Computed values

## a free-standing (111) film of 6 cation layers cut from polar orthorhombic (Pca21) ZrO2, polar axis c, with 1 × (OH⁻ added on the positive face and H⁺ added on the negative face), doped with 1 Al for Zr and 1 interstitial H per 46 Å² cell, dopants in the middle layers
r²SCAN+rVV10 results
remark: not checked against measurements
solution energy (taking up corundum and H2O and giving off monoclinic ZrO2): 0.973 eV per Al